DFT results

With LDA, we obtain for Co3PtNi2 [P3m1] a N(E) within ~0.2 eV of E$_{F}$ of 1.135 states/eV per atom, a DOS spin polarization near E$_{F}$ of -68.49 %, a maximum site-projected spin moment of 1.718 μB and an orbital magnetic moment of the most magnetic element of 0.074 μB.

Calculations on Co$_{4}$Ge [C2/c, #15] (spins ferromagnetic) with PBEsol yield a N(E) within ~0.2 eV of E$_{F}$ of 0.955 states/eV per atom, a DOS spin polarization near E$_{F}$ of -41.79 % and a maximum site-projected spin moment of 1.451 μB.

With r2SCAN, we obtain for CuCo$_{3}$W$_{2}$ [R-3m, #166] a N(E) within ~0.2 eV of E$_{F}$ of 0.861 states/eV per atom, a DOS spin polarization near E$_{F}$ of -31.66 %, a G$_{VRH}$ of 104.6 GPa, an E$_{Hill}$ of 275.8 GPa, an elastic stiffness constant C$_{11}$ of 431.9 GPa and an elastic stiffness constant C$_{12}$ of 190.0 GPa.

With revTPSS, we obtain for In$_{2}$Te [Fmm2, #42] (+5.4% shear strain between [100] and [010]) a N(E) within ~0.2 eV of E$_{F}$ of 0.330 states/eV per atom and a mean magnitude of the group velocity on the Fermi surface of 7.057 10⁵ m/s.

Calculations on AgPt$_{2}$ [I4/mmm, #139] with vdW-DF-cx yield a N(E) within ~0.2 eV of E$_{F}$ of 1.154 states/eV per atom and a mean magnitude of the group velocity on the Fermi surface of 3.361 10⁵ m/s.

Calculations on Ni$_{7}$GeAs$_{2}$ [I4/mmm, #139] with MS-B86bl yield a N(E) within ~0.2 eV of E$_{F}$ of 0.359 states/eV per atom.

Calculations on ZrAu3 [Pmmn] (-3% biaxial strain in the (010) plane) with LDA yield a N(E) within ~0.2 eV of E$_{F}$ of 0.490 states/eV per atom.

With HSE06, we obtain for Sc4As2PSe [P4/mmm] a N(E) within ~0.2 eV of E$_{F}$ of 0.182 states/eV per atom, a G$_{VRH}$ of 66.34 GPa, an E$_{Hill}$ of 162.1 GPa, an elastic stiffness constant C$_{11}$ of 217.0 GPa, an elastic stiffness constant C$_{12}$ of 36.79 GPa and an elastic stiffness constant C$_{13}$ of 37.10 GPa.

With PBEsol, we obtain for Pt$_{5}$Rh$_{2}$ [C2/m, #12] (+2% uniaxial strain along [100], other dimensions held) a N(E) within ~0.2 eV of E$_{F}$ of 1.863 states/eV per atom, a strain energy per atom of 6.976 meV/atom and a uniaxial tensile stress (negative in compression) of 7.451 GPa.

Calculations on Cs2AgPbBr5Cl [I4mm] with PBEsol yield a N(E) within ~0.2 eV of E$_{F}$ of 0.136 states/eV per atom.

With mBEEF, we obtain for W$_{5}$MoNb [Cm, #8] (+3% biaxial strain in the (001) plane) a N(E) within ~0.2 eV of E$_{F}$ of 0.416 states/eV per atom.

Calculations on MoRu3 [Pmm2] (+2% uniaxial strain along [010], other dimensions held) with SCAN yield a N(E) within ~0.2 eV of E$_{F}$ of 0.891 states/eV per atom and a mean magnitude of the group velocity on the Fermi surface of 4.636 10⁵ m/s.